We ran DFT-HSE06 on an O vacancy with added 2 H near the interface of HfO2/SiO2 on Si0.75Ge0.25(001) strained to Si (distance to interface 1: 0.1 Å, in the a-SiO2 that adjoins the (001)-oriented top surface of Si0.75Ge0.25 there) (remark: one site in one model; a metastable level; the passivant doesn't stay bonded at the defect; its depth differs with its charge; this method missed its lab check) and found that its transition level above valence band of Si0.75Ge0.25 (+2/+1) is 0.00 eV.

We ran HISS on a Ge vacancy near the SiO2/strained Si0.75Ge0.25(001) interface (in-plane lattice parameter of Si) (d_int = 2.1 Å in Si0.75Ge0.25 (interface #1), 1NN shell: 1 Ge, 3 Si) (remark: one site in one model; one charge is only metastable; not converged with the cell's size; the same calculation in HSE06 missed its lab check) and found that its transition level above valence band of Si0.75Ge0.25 (+2/+1) is -0.32 eV.